Q: What does DFT (PBEsol) give for Al_Si at the (112)[1$\bar{1}$0] symmetric tilt grain boundary in C11b MoSi$_{2}$ (Γ = 1/0.82 atoms/nm²) (remark: not checked against measurements)?
A: The energy change on moving the solute from a substitutional site in bulk MoSi$_{2}$ to the most stable segregation site is -0.10 eV.

Task: estimate the DFT (PBEsol) result for Cl substituting for Mo at the coincidence interface of tetragonal MoSi2(110) with Si-terminated 3C-SiC(111) (area per solute 0.71 nm², supercell with 4:9 surface cells, rotation angle 0.1°, in-plane strains in SiC of -2% and -2.3%) (remark: not checked against measurements; an idealized interface, with no sites tried inside the SiC; the solute relaxes over 1 Å off that site).
Answer: energy change on moving the solute from a substitutional site in bulk MoSi$_{2}$ to the most stable segregation site -3.61 eV

Q: What does r2SCAN meta-GGA give for B on the Si site at the coincidence interface between tetragonal MoSi$_{2}$(110) and Ti-terminated TiN(111) (solute replacing Si, d = 3.5 Å from the interface plane, solute density 1/0.71 nm⁻², coincidence cell 4:9, twist 0.1°, ε(TiN) = 0.9%, 0.6%) (remark: not checked against measurements; an idealized interface, with no sites tried inside the TiN)?
A: The solute segregation energy, referenced to a substitutional site in bulk MoSi$_{2}$ (negative values favour segregation) is -0.28 eV.

Q: What does DFT (PBEsol) give for As substituting for Si at the coincidence interface of tetragonal MoSi2(110) with Ta-terminated WC-type TaN(0001) (one solute atom per 0.71 nm², matched at 4:9 surface cells, rotated by 0.1°, TaN strained by 2.8% and 2.5%) (remark: not checked against measurements; an idealized interface, with no sites tried inside the TaN)?
A: The energy change on moving the solute from a substitutional site in bulk MoSi$_{2}$ to the most stable segregation site is -0.23 eV.

Q: What does DFT (PBEsol) give for Mo substituting for Si at the coincidence interface of tetragonal MoSi2(110) with bcc Ta(110) (one antisite atom per 1.06 nm², matched at 3:7 surface cells, rotated by 24.7°, Ta strained by 1.4% and -3.1%) (remark: not checked against measurements; an idealized interface, with no sites tried inside the Ta)?
A: The energy change on moving the solute from a substitutional site in bulk MoSi$_{2}$ to the most stable segregation site is -2.15 eV.

Task: estimate the RPBE result for Sb substituting for Si at the coincidence interface of tetragonal MoSi2(110) with β-Si3N4(0001) (area per solute 0.53 nm², supercell with 3:1 surface cells, rotation angle 29.9°, in-plane strains in Si$_{3}$N$_{4}$ of 3.1% and 2.8%) (remark: not checked against measurements; an idealized interface, with no sites tried inside the Si3N4).
Answer: energy change on moving the solute from a substitutional site in bulk MoSi$_{2}$ to the most stable segregation site -1.46 eV

Q: What does DFT (PBEsol) give for S substituting for Si at the coincidence interface of tetragonal MoSi2(110) with Ru(0001) (solute coverage 1 atom per 1.24 nm², 7:19 coincidence cell, 4.2° rotation, Ru strained 1.6% and 1.3%) (remark: not checked against measurements; an idealized interface, with no sites tried inside the Ru)?
A: The energy change on moving the solute from a substitutional site in bulk MoSi$_{2}$ to the most stable segregation site is -1.20 eV.

Task: estimate the r2SCAN meta-GGA result for S substituting for Mo at the coincidence interface of tetragonal MoSi2(110) with N-terminated wurtzite AlN(000-1) (area per solute 0.71 nm², supercell with 4:9 surface cells, rotation angle 0.1°, in-plane strains in AlN of -2.8% and -3.1%) (remark: not checked against measurements; an idealized interface, with no sites tried inside the AlN; the solute relaxes over 1 Å off that site).
Answer: energy change on moving the solute from a substitutional site in bulk MoSi$_{2}$ to the most stable segregation site -3.98 eV

Task: estimate the r2SCAN meta-GGA result for S substituting for Si at the metastable form of the coincidence interface of tetragonal MoSi2(110) with O-terminated α-quartz SiO2(0001) (substituting on the most open Si site, one solute atom per 1.59 nm², matched at 9:7 surface cells, rotated by 19°, SiO2 strained by 4.4% and 4%) (remark: not checked against measurements; an idealized interface, with no sites tried inside the SiO2; the partner has distorted; the clean interface may be only metastable; the host has moments that may be an artifact).
Answer: solute segregation energy, referenced to a substitutional site in bulk MoSi$_{2}$ (negative values favour segregation) -2.64 eV

Q: What does DFT (PBEsol) give for S substituting for Si at the coincidence interface of tetragonal MoSi2(110) with Ti(0001) (one solute atom per 0.71 nm², matched at 4:9 surface cells, rotated by 0.1°, Ti strained by 2.8% and 2.5%) (remark: not checked against measurements; an idealized interface, with no sites tried inside the Ti; a lower structure may exist; a lower, rearranged form isn't counted)?
A: The energy change on moving the solute from a substitutional site in bulk MoSi$_{2}$ to the most stable segregation site is -1.68 eV.